First-principles data

Formula; Symmetry; Case; Functional; Result
VWC₂; P6̄m2, #187; sheared by +2.25% between the [11̄00] and [0001] axes; PET-OMAD-S (machine-learned potential); "strain energy per atom 2.154 meV per atom; shear stress 2.816 GPa"
zinc-blende InSb; F-43m; +1% uniaxial strain along [001]; optB88-vdW; "strain energy per atom 0.378 meV per atom; stress along the uniaxial loading direction (positive for tension) 0.340 GPa"
HfS3; P21/m; +3% biaxial strain in the (001) plane; PBE+D3(BJ); "strain energy per atom 15.61 meV per atom; average in-plane stress (tensile positive) 4.103 GPa"
cubic strontium stannate; Pm3̄m, #221; ε = +2% along [001], all other strain components zero; rev-vdW-DF2; "strain energy per atom 4.340 meV per atom; stress along the uniaxial loading direction (positive for tension) 4.804 GPa"
YAlO3; R-3c; -1.5% biaxial strain in the (0001) plane; PET-OMat-S (machine-learned potential); "strain energy per atom 7.063 meV per atom; average in-plane stress (tensile positive) -7.434 GPa"
Rb2KInF6; Fm-3m; +3.6% biaxial strain in the (001) plane; SevenNet-l3i5 (machine-learned potential); "strain energy per atom 10.43 meV per atom; average in-plane stress (tensile positive) 2.085 GPa"
layered perovskite distrontium ruthenate; I4/mmm, #139; uniaxial [100] strain of -1%; PET-OMat-S (machine-learned potential); "strain energy per atom 0.749 meV per atom; stress along the uniaxial loading direction (positive for tension) -1.682 GPa"
Fe₂CoNi; Pmmm, #47; biaxial ε∥ = -1%, (001) plane; EAM (force field); "strain energy per atom 2.013 meV per atom; average in-plane stress (tensile positive) -2.910 GPa"
ordered MoSe₀.₅Te₁.₅; -; isolated sheet, εyy = +1%, other strain components zero, y in-plane and ⊥ shortest lattice vector; PET-OMAD-S (machine-learned potential); "strain energy per atom 0.985 meV per atom; uniaxial membrane stress (negative in compression) 0.923 N/m"
SnGe; P63mc; +0.8% uniaxial strain along [11-20]; DFT-LDA; "strain energy per atom 0.543 meV per atom; stress along the uniaxial loading direction (positive for tension) 0.791 GPa"
SnSi₂C₃; I4̄m2, #119; biaxially strained by +2.4% in the (001) plane, cell otherwise fixed; MACE-MPA-0+D3(BJ) (machine-learned potential); "strain energy per atom 17.04 meV per atom; average in-plane stress (tensile positive) 9.071 GPa"
IrNiGe2; Pmn21; +1% biaxial strain in the (001) plane; GGA-PBE; "strain energy per atom 2.170 meV per atom; average in-plane stress (tensile positive) 2.287 GPa"